Compound	Symmetry	System	Theory	Substitutional energy [eV]
CdGeO₃	#167	antimony-for-germanium substitution, site fraction 1/8	PET-OMat-S (machine-learned potential)	0.85